trigonal Ni2CoV3Si3 (space group P3m1), Si_Ni^0 (next to 1 Si and 7 V), 36-site supercell; PBEsol; density of states N(E) averaged over approximately E_F ± 0.4 eV: 0.747 states/eV per atom
orthorhombic Co5Ti (space group Cmmm); r²SCAN (remark: doubtful); unit cell dimension a: 3.491 angstrom; unit cell dimension b: 10.98 angstrom; c-axis length: 3.571 angstrom; density: 8.306 g/cc; mean nearest-neighbour distance: 2.443 angstrom; minimum interatomic distance: 2.415 angstrom
Mn5ZnGa2 (space group I4/mmm); HSE06 (remark: doubtful: it includes the strain energy of another functional's geometry); formation enthalpy: 0.3 eV/atom
tetragonal Zn2HgMgSe4 (space group I-4); r²SCAN; volume: 25 A^3/atom
orthorhombic SnPd2Ba5 (space group Fmmm), H_i^0, 32-site supercell; HSEsol (remark: doubtful); calculated gap between the highest occupied and lowest unoccupied levels: 0.124 eV; net spin magnetization integrated over the cell: 1 μ_B
rhombohedral ZnHg4Se2Te3 (space group R3m); LDA (remark: doubtful: it includes the strain energy of another functional's geometry); formation enthalpy: -0.2 eV/atom
rhombohedral Ti2PSe2 (space group R-3m); PET-MAD-S 1.6 (machine-learned potential) (remark: doubtful: it includes the strain energy of another functional's geometry); formation enthalpy: -1.3 eV/atom
SnInSbTe4 (space group R3m), sheet, 1 layer; rev-vdW-DF2 (remark: doubtful); conduction band minimum below the vacuum level: 5.0 eV
monoclinic Ca4PBr5(010) surface (space group C2/m), 6.2-Å-thick slab; HSE06; conduction band minimum below the vacuum level: 2.6 eV
orthorhombic Zn2Pd8As (space group Immm); PET-OMat-S (machine-learned potential) (remark: without LO-TO splitting); highest phonon wavenumber at q = 0 (without LO–TO splitting): 277 cm^-1
trigonal Ni3IrSe8 (space group P-3m1), atomically thin sheet, 2-layer; r2SCAN+D3(BJ); electron work function: 5.4 eV
orthorhombic Pd5V (space group Cmmm); MEAM (force field); frequency of the lowest Γ-point optical mode (negative values denote imaginary frequencies): 122.0 cm^-1
trigonal Zn2YbAs2 (space group P-3m1), Va_Yb^0, 30-atom supercell, elemental reference states; MACE-MPA-0 (machine-learned potential); defect formation energy: 3.7 eV
tetragonal IrRuO4(100) surface (space group I41md), 9.5-Å-thick slab; PBEsol; electron work function: 5.6 eV
tetragonal ZrHf4BN4 (space group I4/m); SCAN+rVV10 (remark: doubtful: it includes the strain energy of another functional's geometry); formation enthalpy: -1.8 eV/atom
Cd2Sn2AsSb3 (space group C2), Ag substituting for Cd, 1 in 8; r²SCAN; ΔE_sub: 0.9 eV
tetragonal Bi2PdRuHf2(010) surface (space group I-42d), 9.0-Å-thick slab; PET-OMat-S (machine-learned potential); surface energy: 1.2 J/m²
RbPtO6I (space group P312), (11-20) surface, 10.4 Å film; r2SCAN+D3(BJ); VBM depth below vacuum: 6.4 eV
monoclinic SnSr4BaS6 (space group C2/m); LDA (remark: doubtful: it includes the strain energy of another functional's geometry); alloy formation enthalpy from the C2/m parent compounds Ba5SnS6 and Sr5SnS6: 7.856 meV atom⁻¹
monoclinic Al3CoTi4 (space group Cm); HSE06; density of states N(E) averaged over approximately E_F ± 0.4 eV: 0.565 states/eV per atom
orthorhombic TiZr2HfO8(100) surface (space group Imm2), 10.1-Å-thick slab; HSE06 (remark: doubtful: it includes the strain energy of another functional's geometry); surface energy: 1.0 J/m²
tetragonal Ga3NbTi4(100) surface (space group I4/mmm), 10.9-Å-thick slab; PET-OMAD-S (machine-learned potential); surface energy: 1.8 J/m²
L12 GaFe3, Pb_Ga, site fraction 1/8; MACE-MPA-0 (machine-learned potential); ΔE_sub: 2.4 eV
K2Ti2O5 (space group C2/m), P substituting for O (next to 1 Ti), 1 in 20; RS-DDH; calculated gap between the highest occupied and lowest unoccupied levels: 2.690 eV; net spin magnetization integrated over the cell: 1 μ_B; largest local magnetic moment (spin contribution): 0.357 μ_B